Simulation summary

r²SCAN run on Be24C9N4 (space group I4/mmm), neutral vacancy on the nitrogen sublattice (V_N), in the nitrogen-rich limit finished: defect formation enthalpy ΔH_f = 5.4 eV
r2SCAN+rVV10 run on Bi2MgTe4 (space group R-3m), neutral vacancy on the magnesium sublattice (V_Mg), in the magnesium-rich limit finished: defect formation enthalpy ΔH_f = 2.7 eV
r²SCAN run on silver gallium oxide (space group Pna21), neutral vacancy on the oxygen sublattice (V_O), in the oxygen-rich limit finished: defect formation enthalpy ΔH_f = 3.0 eV
r²SCAN run on NaBiS2 (space group R-3m), neutral Bi vacancy, Bi-rich finished: defect formation enthalpy ΔH_f = 3.9 eV